With r2SCAN+rVV10//rev-vdW-DF2, we obtain for H elimination from adsorbed SiH3Cl to adsorbed SiH2Cl on Si-terminated IrSi(011) (lattice axes b < a < c) carrying 8.9 Cl/nm² (surface cell area 1.57 nm²) (remark: the same calculation in rev-vdW-DF2 missed its lab check on clean surfaces' barriers; the layer rearranges into a higher form than its reference, and a lower one may exist; the saddle has no imaginary mode on a rigid slab; DFT didn't follow the whole path) an activation energy of the reverse reaction from the separately adsorbed products of 1.96 eV.

With r2SCAN+rVV10//rev-vdW-DF2, we obtain for SiH4* → SiH3* + H* on Ru(0001) precovered with 6.9 Cl/nm² (surface cell area 1.02 nm²) (remark: the same calculation in rev-vdW-DF2 missed its lab check on clean surfaces' barriers) an activation energy of the reverse reaction from the separately adsorbed products of 0.52 eV.

Calculations on the decomposition of NiCl2* to NiCl* + Cl* on the Al/Ni termination of NiAl(110) in the presence of preadsorbed aluminum (12.8 atoms/nm²) (surface cell area 0.94 nm²) with optB88-vdW//rev-vdW-DF2 (remark: the same calculation in rev-vdW-DF2 missed its lab check on clean surfaces' barriers; the surface itself rearranges) yield an activation energy of the reverse reaction from the separately adsorbed products of 0.53 eV.

Calculations on the decomposition of adsorbed SiHCl3 to adsorbed SiHCl2 and adsorbed Cl on silicon-terminated tetragonal WSi2(112) with 14.5 extra silicon atoms preadsorbed per square nanometer (surface cell area 1.24 nm²) with r2SCAN+rVV10//rev-vdW-DF2 (remark: the same calculation in rev-vdW-DF2 missed its lab check on clean surfaces' barriers; the surface itself rearranges; an adsorbed state may be short-lived; the search may have missed a lower arrangement of the layer; the saddle is mainly another motion than the bond's breaking) yield an activation energy of the reverse reaction from the separately adsorbed products of 1.93 eV.